DFT results

Mn$_5$Ga$_3$ (space group Cmmm, no. 65) was studied in DFT-r2SCAN, where its volume equals 14.2 Å³ per atom.

Within DFT-r2SCAN, MoPd2Zn (space group P4/mmm) is found to have a shear modulus of 93.9 GPa, a Young's modulus of 243 GPa, a Poisson ratio of 0.29, a density of 10.8 g/cm³, a hydrostatic bulk modulus of 197 GPa and a universal anisotropy index of 0.61.

Within r2SCAN+U, CsIn$_2$PuBr$_6$ (space group P1, no. 1) is found to have a computed least direct gap of 1.66 eV and a computed band gap with spin-orbit coupling of 1.74 eV.

Within DFT-r2SCAN, Au4Sn3Bi (space group Cmmm) is found to have an elastic constant (C44) of 1.9 GPa, an elastic constant (C55) of 56.8 GPa and an elastic constant (C66) of 2.4 GPa.

Within DFT-r2SCAN, ScZr$_2$Fe$_4$Ge$_4$ (space group Immm, no. 71) is found to have a states at the Fermi level of 0.49 per eV per atom.

Within DFT-r2SCAN, RhSbS3 (space group Pnma) is found to have a mean Bader basin volume (Rh) of 14.4 Å³, a mean Bader basin volume (Sb) of 21.4 Å³ and a mean Bader basin volume (S) of 21.5 Å³.

Within DFT-r2SCAN, MnFe$_2$NiN (space group P4/mmm, no. 123) is found to have a quadrupole coupling size (N) of 0.075 MHz and a highest NQR line (N) of 0.056 MHz.

Within DFT-r2SCAN, Y2RuGa (space group P4/mmm) is found to have a plasma frequency of 4.84 eV, a rms Fermi velocity of 6.48 ×10⁵ m/s, a resistivity times mean free path of 14.1 ×10⁻¹⁶ Ω m², a lowest plasma frequency of 4.69 eV, a highest plasma frequency of 5.13 eV and a resistivity times mean free path along best axis of 13.3 ×10⁻¹⁶ Ω m².

YSc$_2$Ag (space group P4mm, no. 99) was studied in DFT-r2SCAN, where its energy of formation equals -0.10 eV per atom.

BaBS$_3$ (space group P1, no. 1) was studied in r2SCAN+rVV10, where its gap slope with pressure equals -111 meV/GPa, its computed gap slope with log volume equals 3.26 eV, its computed least direct gap slope with log volume equals 2.89 eV and its hydrostatic bulk modulus equals 29.4 GPa.

Within DFT-HSE06, NaAuH$_2$ (space group R-3m, no. 166) is found to have a computed band gap of 2.62 eV.

AuSbO$_4$ (space group Cmmm, no. 65) was studied in r2SCAN+rVV10, where its hole density of states mass equals 3.2 m_e, its effective density of valence states at 300 K equals 1.4e+20 per cm³ and its distance to the next valence band equals 0.08 eV.

Ti(SO4)2 (space group R3) was studied in DFT-r2SCAN, where its mean electron mass equals 15.00 electron masses.

Within DFT-r2SCAN, TaMnRuIr (space group F-43m, no. 216) is found to have a mean Bader basin volume (Ta) of 12.4 Å³, a mean Bader basin volume (Mn) of 10.2 Å³, a mean Bader basin volume (Ru) of 17.1 Å³ and a mean Bader basin volume (Ir) of 20.3 Å³.

Ta$_2$V$_4$Co$_3$C$_3$ (space group C2/c, no. 15) was studied in DFT-r2SCAN, where its volume equals 11.4 Å³ per atom.

Ra$_2$CuBr$_6$ (space group P2$_1$/c, no. 14) was studied in r2SCAN+U+rVV10, where its magnetisation equals 0.039 T.

TaNbS (space group P4/nmm, no. 129) was studied in DFT-r2SCAN, where its plasma frequency equals 3.30 eV, its rms Fermi velocity equals 3.38 ×10⁵ m/s, its resistivity times mean free path equals 18.5 ×10⁻¹⁶ Ω m², its lowest plasma frequency equals 2.19 eV, its highest plasma frequency equals 3.73 eV and its resistivity times mean free path along best axis equals 14.6 ×10⁻¹⁶ Ω m².

Within DFT-r2SCAN, Y2IrZn16 (space group R3m) is found to have a mean Bader basin volume (Y) of 16.3 Å³, a mean Bader basin volume (Ir) of 21.2 Å³ and a mean Bader basin volume (Zn) of 15.0 Å³.

Within DFT-r2SCAN, HoCu2Ge2 (space group I4/mmm) is found to have a states at the Fermi level of 0.21 per eV per atom.

Within DFT-r2SCAN, NbPd$_5$Zn$_4$ (space group P4/mmm, no. 123) is found to have a mean interband ε2 from 800 to 2500 nm of 42.

Within DFT-r2SCAN, Sr$_2$Ir$_3$Al$_9$ (space group Cmcm, no. 63) is found to have an elastic constant (C11) of 233 GPa, an elastic constant (C12) of 79.0 GPa, an elastic constant (C13) of 38.4 GPa, an elastic constant (C22) of 235 GPa, an elastic constant (C23) of 58.5 GPa and an elastic constant (C33) of 192 GPa.

Within DFT-r2SCAN, RhCu$_5$Al$_6$ (space group Cmmm, no. 65) is found to have a states at the Fermi level per eV per atom of its element (Rh 4d) of 0.19, a states at the Fermi level per eV per atom of its element (Cu 3d) of 0.049 and a states at the Fermi level per eV per atom of its element (Al 3p) of 0.16.

Within DFT-r2SCAN, K$_3$EuV$_2$O$_8$ (space group P2$_1$/m, no. 11) is found to have an electrons per atom (filled shells, V 3d) of 3.0, a band centre from the valence band top (filled shells, V 3d) of -3.00 eV, an electrons per atom (filled shells, O 2p) of 4.9 and a band centre from the valence band top (filled shells, O 2p) of -1.92 eV.

Within r2SCAN+rVV10, RbCuPS$_4$ (space group I4/mcm, no. 140) is found to have a mean electron mass of 2.40 electron masses.